Formula	Space group	System	Theory	Remark	Result
Y2Ag3BiS6	C2/m	(20-1) surface, ending in half a plane of Ag over Ag and 3 S	r²SCAN	-	Δz of surface Ag (positive away from the slab center) -0.60 Å
La6P5F	C2/m	(0 0 1) surface plane, top layer a half-occupied layer of P2F, then 3 La	r2SCAN+rVV10	-	Δz of surface P (positive away from the slab center) -0.25 Å; Δz of surface F (positive away from the slab center) -0.85 Å
V2Pd3	I4/mmm	(101) surface, ending in half a plane of Pd over Pd and V	r²SCAN	-	Δz of surface Pd (positive away from the slab center) -0.14 Å
PrOs4B4	P42/n	(1 1 0) surface plane, top layer a half-occupied layer of Pr, then B	r²SCAN	-	Δz of surface Pr (positive away from the slab center) -0.23 Å
C15 HfW2	-	(1 0 0) surface plane, top layer a half-occupied layer of W, then Hf	r²SCAN	-	Δz of surface W (positive away from the slab center) -0.19 Å
Ca5Ga2N4	Cmce	(010) surface, ending in half a plane of N over half a plane of Ca, half a plane of Ca, half a plane of N and Ca	r²SCAN	-	Δz of surface N (positive away from the slab center) -0.44 Å
CaMg2Sb2	P-3m1	(10-11) surface plane, top layer Mg, then Sb	r2SCAN+rVV10	-	Δz of surface Mg (positive away from the slab center) -0.32 Å
Ca2V3O8	C2/m	(1 0 0) surface plane, top layer Ca, then 4 O	r2SCAN+U	-	Δz of surface Ca (positive away from the slab center) -0.45 Å
Mg4Al	Immm	(0 1 1) surface plane, top layer Mg, then Mg and Al	r²SCAN	-	Δz of surface Mg (positive away from the slab center) -0.25 Å
BaSrAg3	Cmcm	(0 0 1) surface plane, top layer BaSrAg3, then BaSrAg3	r²SCAN	-	Δz of surface Ba (positive away from the slab center) -0.15 Å; Δz of surface Sr (positive away from the slab center) -0.10 Å
Ta2Ni3S8	Pbam	(100) surface, ending in S over Ni, S, S, Ta and S	r²SCAN	-	Δz of surface S (positive away from the slab center) 0.02 Å
PdRhO2	R-3m	(01-12) surface plane, top layer O, then PdRh	r²SCAN	-	Δz of surface O (positive away from the slab center) -0.06 Å
Mg2NiTa2O8	C2/c	(1 0 0) surface plane, top layer a half-occupied layer of Ni, then O	r2SCAN+U	-	Δz of surface Ni (positive away from the slab center) -0.48 Å
CaF2-type platinum dialuminide	-	(1 0 0) surface plane, top layer a half-occupied layer of Pt, then 2 Al	r²SCAN	-	Δz of surface Pt (positive away from the slab center) -0.20 Å
Ti8GeSi7	P-1	(0 0 1) surface plane, top layer Ti4GeSi3, then Ti4Si4	r²SCAN	-	Δz of surface Ti (positive away from the slab center) -0.18 Å; Δz of surface Si (positive away from the slab center) 0.09 Å; Δz of surface Ge (positive away from the slab center) 0.17 Å
BaInGa	C2/m	(0 1 0) surface plane, top layer BaInGa, then BaInGa	r²SCAN	-	Δz of surface Ba (positive away from the slab center) 0.18 Å; Δz of surface In (positive away from the slab center) -0.03 Å; Δz of surface Ga (positive away from the slab center) -0.09 Å
K2Cu3(SeO3)4	P-1	(0 1 0) surface plane, top layer K, then O	r²SCAN	-	Δz of surface K (positive away from the slab center) -0.11 Å
Pr2O2Se	P-3m1	(10-10) surface, ending in half a plane of Se over PrO	r²SCAN	-	Δz of surface Se (positive away from the slab center) 0.12 Å
BaHfSi3O9	P-6c2	(11-20) surface, ending in half a plane of Si2O4 over O	r²SCAN	-	Δz of surface Si (positive away from the slab center) -0.67 Å; Δz of surface O (positive away from the slab center) -0.09 Å
eulytite-type bismuth germanate	-	(1 0 0) surface plane, top layer a half-occupied layer of Ge, then 2 O	r²SCAN	-	Δz of surface Ge (positive away from the slab center) -0.17 Å
Ca2Ir5B4	Fmmm	(111) surface, ending in half a plane of Ir over Ca	r²SCAN	-	Δz of surface Ir (positive away from the slab center) -0.17 Å
MnFe2B4	Immm	(0 0 1) surface plane, top layer Fe, then B	r²SCAN	-	Δz of surface Fe (positive away from the slab center) -0.05 Å
BaLa2PtO5	P4/mbm	(1 0 0) surface plane, top layer La, then 2 O	r²SCAN	The ionisation energy lies outside the usual range, so it may be wrong	Δz of surface La (positive away from the slab center) -0.41 Å
ZnGaAsS	R3m	(11-20) surface plane, top layer ZnGaAsS, then ZnGaAsS	r²SCAN	-	Δz of surface As (positive away from the slab center) 0.35 Å; Δz of surface Ga (positive away from the slab center) -0.41 Å; Δz of surface S (positive away from the slab center) -0.06 Å; Δz of surface Zn (positive away from the slab center) -0.51 Å
Ba3NF3	P21/m	(10-1) surface, ending in F over F and Ba	r²SCAN	-	Δz of surface F (positive away from the slab center) -0.26 Å
YbAl2Ge2	P-3m1	(0001) surface plane, top layer Al, then Ge	r²SCAN	-	Δz of surface Al (positive away from the slab center) -0.18 Å
DyP5	P21/m	(1 0 -1) surface plane, top layer P, then DyP2	r²SCAN	-	Δz of surface P (positive away from the slab center) 0.23 Å
Co2TaAl	Fm-3m	(1 0 0) surface plane, top layer a half-occupied layer of Co, then TaAl	r²SCAN	-	Δz of surface Co (positive away from the slab center) -0.20 Å
Sr2ZrSnO6	Fm-3m	(2 1 0) surface plane, top layer a half-occupied layer of Sr2O2, then ZrSnO4	r²SCAN	-	Δz of surface O (positive away from the slab center) -0.30 Å; Δz of surface Sr (positive away from the slab center) -0.30 Å
Rb2AgVS4	Fddd	(001) surface, ending in Rb over 2 S	r2SCAN+rVV10	-	Δz of surface Rb (positive away from the slab center) -0.06 Å
tricobalt boride	Pnma	(1 1 0) surface plane, top layer CoB, then 4 Co	r²SCAN	-	Δz of surface B (positive away from the slab center) -0.08 Å; Δz of surface Co (positive away from the slab center) -0.15 Å
Ba3SrNb2O9	P63/m	(10-10) surface plane, top layer 2 Ba (out of Ba2Nb2), then 2 O, O, O, 2 Nb (out of Ba2Nb2) and 2 O	r²SCAN	-	Δz of surface Ba (positive away from the slab center) -0.23 Å